Simulation summary

U2Fe3Si (P63/mmc) by LDA -> average DOS within approximately ±0.4 eV of the Fermi level 1.561 states/eV per atom
CrV2MoN4 (P-3m1), P-3m1-type order, 9% pairs of dissimilar atoms by AM05 -> average DOS within approximately ±0.4 eV of the Fermi level 0.465 states/eV per atom
Sc3VHf3N8 (R-3m) by r2SCAN -> average DOS within approximately ±0.4 eV of the Fermi level 0.320 states/eV per atom
CoMn7B4 (Amm2) by r2SCAN (remark: doubtful) -> average DOS within approximately ±0.4 eV of the Fermi level 0.685 states/eV per atom, degree of spin polarisation around EF 5.76 %, largest on-site spin moment 2.619 μ_B
Ti7Ni6 (R-3m), +1.5% (0001) biaxial strain by HISS -> average DOS within approximately ±0.4 eV of the Fermi level 0.844 states/eV per atom
CrV2CN2 (Fmmm), -0.5% (001) biaxial strain by r2SCAN (remark: doubtful) -> average DOS within approximately ±0.4 eV of the Fermi level 0.519 states/eV per atom, largest on-site spin moment 1.933 μ_B, strain energy 0.755 meV/atom, average of the two in-plane principal stresses (tension taken as positive) -2.837 GPa
Nb4CoNi3Si4 (Pm) by optB88-vdW -> average DOS within approximately ±0.4 eV of the Fermi level 0.613 states/eV per atom
YNiS3 (Pnma), -3% (001) biaxial strain by SOGGA -> average DOS within approximately ±0.4 eV of the Fermi level 0.518 states/eV per atom
La2BiTe (Pmmm) by HSE06 -> average DOS within approximately ±0.4 eV of the Fermi level 0.411 states/eV per atom
Ge3Sb2Se2Te4 (R3m) by LDA -> average DOS within approximately ±0.4 eV of the Fermi level 0.243 states/eV per atom
Zr3PdNi3As4 (Pm) by r2SCAN -> average DOS within approximately ±0.4 eV of the Fermi level 0.342 states/eV per atom
TaMo3Se8 (P-6m2), +1.6% (0001) biaxial strain by LDA -> average DOS within approximately ±0.4 eV of the Fermi level 0.199 states/eV per atom
CuAuLi8 (I41/a), ε_biax = +1% in the (001) plane, all other strains zero by HSE06 -> average DOS within approximately ±0.4 eV of the Fermi level 0.325 states/eV per atom
Zr2TiV6Mn3 (Immm), -1% [001] uniaxial strain by r²SCAN+rVV10 -> average DOS within approximately ±0.4 eV of the Fermi level 0.973 states/eV per atom
Mg4Ta2Pd3Pt3 (P4/mmm) by vdW-DF-C09 -> average DOS within approximately ±0.4 eV of the Fermi level 0.447 states/eV per atom
Ta2Ru3CrN6 (C2/m) by r2SCAN -> average DOS within approximately ±0.4 eV of the Fermi level 0.684 states/eV per atom
Co3PdSe4S4 (C2/m) by HSE06 -> average DOS within approximately ±0.4 eV of the Fermi level 0.307 states/eV per atom
Sn4S4Se3Te (P3m1) by LDA -> average DOS within approximately ±0.4 eV of the Fermi level 0.203 states/eV per atom
Pd6CuAuIn2 (P-1), ε_biax = +1.6% in the (001) plane, all other strains zero by PBEsol -> average DOS within approximately ±0.4 eV of the Fermi level 0.451 states/eV per atom, strain energy 9.196 meV/atom, average of the two in-plane principal stresses (tension taken as positive) 5.648 GPa
TiVSn2S8 (P-3m1), ε_biax = -3.6% in the (0001) plane, all other strains zero by LDA -> average DOS within approximately ±0.4 eV of the Fermi level 0.306 states/eV per atom, degree of spin polarisation around EF 39.58 %, largest on-site spin moment 0.990 μ_B
PtCd15 (P-6m2) by HSE06 -> average DOS within approximately ±0.4 eV of the Fermi level 0.215 states/eV per atom
Lu3O8 (P-62m) by r2SCAN -> average DOS within approximately ±0.4 eV of the Fermi level 0.787 states/eV per atom
MnRhO4 (P21) by LDA -> average DOS within approximately ±0.4 eV of the Fermi level 0.557 states/eV per atom, degree of spin polarisation around EF 31.05 %, largest on-site spin moment 2.546 μ_B
Zn6STe5 (C2/m) by r2SCAN -> average DOS within approximately ±0.4 eV of the Fermi level 0.258 states/eV per atom
Ti8CdCu3 (C2/m), +2.4% [001] uniaxial strain by vdW-DF-cx -> average DOS within approximately ±0.4 eV of the Fermi level 0.922 states/eV per atom
LaAg3O4 (Pm-3n) by HSE12s -> average DOS within approximately ±0.4 eV of the Fermi level 0.292 states/eV per atom
Y5NbZn6 (Immm) by HSE06 -> average DOS within approximately ±0.4 eV of the Fermi level 0.591 states/eV per atom
FeNi9Zn2 (P4/mmm), -2% biaxial strain in the (001) plane by PBEsol -> average DOS within approximately ±0.4 eV of the Fermi level 1.061 states/eV per atom, degree of spin polarisation around EF -30.25 %, largest on-site spin moment 2.599 μ_B, strain energy 6.746 meV/atom, average of the two in-plane principal stresses (tension taken as positive) -5.306 GPa
Pt4Ni3PdAu4Al4 (I4mm) by PBEsol -> average DOS within approximately ±0.4 eV of the Fermi level 0.356 states/eV per atom
Hf4TiSe8Te2 (P3m1) by rev-vdW-DF2 -> average DOS within approximately ±0.4 eV of the Fermi level 0.268 states/eV per atom
Cu8Ti3 (C2/m) by r2SCAN -> average DOS within approximately ±0.4 eV of the Fermi level 0.597 states/eV per atom, degree of spin polarisation around EF 6.40 %, largest on-site spin moment 0.462 μ_B
hexagonal Laves phase Mn2Co3Ge (P63/mmc), ε_biax = -1.5% in the (11-20) plane, all other strains zero by PBEsol -> average DOS within approximately ±0.4 eV of the Fermi level 1.205 states/eV per atom, degree of spin polarisation around EF -28.47 %, largest on-site spin moment 3.235 μ_B, strain energy 6.113 meV/atom, average of the two in-plane principal stresses (tension taken as positive) -6.242 GPa